Crystal & Space group & Theory & G-modulus [GPa] & Young's modulus E [GPa] & Negative ratio of transverse to axial strain & Crystallographic density D$_{x}$ [g/cc] & Bulk modulus (K) [GPa] & A$_{U}$ \\
\hline
Ni2LaSrSb2 & P-3m1 & r2SCAN & 32.2 & 84.0 & 0.31 & 6.60 & 69.6 & 0.35 \\
BaZn$_{2}$F$_{6}$ & P-31m, trigonal & r2SCAN & 21.9 & 59.3 & 0.35 & 4.56 & 66.0 & 1.7 \\
Y4GaTe2Se & P2/m & r²SCAN+rVV10 & 40.1 & 100 & 0.25 & 5.84 & 66.4 & 1.2 \\
MoCrAs$_{4}$ & Cm, monoclinic & r2SCAN & 83.9 & 201 & 0.19 & 7.39 & 109 & 0.17 \\